DFT results

Be2Cd2Zn3S7 (Cm), In substituting for Cd (site 2 of 2), 1 in 6 by HSE06 => computed largest spacing between adjacent energy levels near the Fermi level 1.961 eV, computed energy separation between the highest filled and lowest empty states 0.587 eV, net μ_spin per cell 0.999 μ_B, maximum site-projected spin moment 0.297 μ_B
chalcopyrite ZnSiAs2 by mBJ => computed largest spacing between adjacent energy levels near the Fermi level 1.805 eV, computed energy separation between the highest filled and lowest empty states 1.805 eV; vs experiment: band gap = 1.74 eV (chalcopyrite, 298 K, pseudodirect)